Computed values

SrAgSi3 (space group Fmm2); DFT (PBEsol); atomic volume 19.2 Å³ per atom